DFT results

Formula & Case & Theory & Remark & Core-level Hf 4f7/2 binding energy (from the vacuum level of the adsorbate-free surface, calibrated to one measured line) [eV] \\
\hline
hydroxylated m-HfO₂(1̄11) slab with 2.3 singly coordinated and 2.3 bridge-bonded OH groups per nm² of surface & surface Hf atom (bonded to 6 O, and to O of the adsorbate; 1.8 Å below the adsorbate-free surface's top heavy atom) beside the adsorbed product of the step (O)2Hf(NEtMe)2* + H2O → (O)2Hf(NEtMe)(OH)* + HNEtMe (earlier: Hf(NEtMe)4 binds at O-H and loses NEtMe as HNEtMe, then the grafted group loses NEtMe as HNEtMe to another O-H), adsorbate coverage of 0.76 per nm² & HSE06 ΔSCF on r2SCAN+rVV10 geometries & its lab check passed, but had no case like this; its calibration, in a metal, may not carry over; the product may have lower forms; less sure for a transition metal in a compound & 21.43 \\